DFT results

- Ba5Mg4Au4 (space group C2/m): r2SCAN meta-GGA volume per atom 34.8 Å³/atom
- Mo1 N2 Zr1 (space group Pnma, no. 62): r²SCAN (on a learned potential's structures, which DFT didn't relax again where its forces were small, with any size correction from that potential's own relaxations) diffusion barrier of interstitial copper along the most favourable path 0.421 eV
- MgZrN2 (space group I41/amd), gap: HSE06, wavelength: 589, thickness: 500: an independent-particle absorption spectrum with spin-orbit coupling (r²SCAN, with HSE06's shift) theoretical SOC-included offset of the absorption edge above E_g 1.02 eV, refractive index n at 589 nm (with SOC) 2.94, Δn (589 nm, with SOC) 0.089
- Ag2 Al1 Sr2 (space group Immm, no. 71): r2SCAN meta-GGA magnetic moment 0.00 μ_B/atom
- Rb2 S4 U1 (space group I4/mmm, no. 139), interstitial Fe atom (Fe_i): r²SCAN+rVV10, against HSE06's band edges donor level below the CBM 0.75 eV, deepest defect transition level, from the nearer of the VBM and CBM 0.62 eV
- Co3Pd (space group P63/mmc), dilute Hf solute: r2SCAN meta-GGA ΔH_sol(Hf) -0.54 eV, heat of solution of hafnium at its solubility limit 3.24 eV, Hf-induced volume change per dopant atom 10.0 Å³
- SrN2 (space group I4/mmm): r²SCAN+rVV10 crystal density 4.21 g/cm^3, decomposition energy ΔE_d (compound minus competing phases) -204 meV per atom, E_coh per atom 4.58 eV/atom, DOS(E_F) 0.06 per eV per atom
- Fe1 La2 N3 (space group Immm, no. 71), neutral N vacancy (VN): r²SCAN+rVV10 change in total supercell magnetisation on introducing a vacancy 0.00 μB
- SnC6P2H18Cl4(100) surface (space group P2_1/c, no. 14): r2SCAN meta-GGA ionization potential (IP) 6.46 eV
- Cs2HgSiTe4 (space group I-42m): r²SCAN+rVV10 formation enthalpy -0.68 eV/atom
- L12 Pd3Sn (space group Pm-3m), (111) surface, slab: large: r2SCAN meta-GGA r²SCAN ΔE_ads(H) -0.70 eV
- Al4SbAs3 (space group P-43m): r²SCAN+rVV10 elongation of the Wulff shape 1, flatness of the equilibrium crystal shape 1, fractional area of the dominant set of symmetry-equivalent faces on the Wulff polyhedron 99 %, Wulff-averaged surface energy 0.879 J m-2, nanoparticle formation energy (size 5 nm) -0.309 eV/atom, equilibrium morphology sphericity 0.91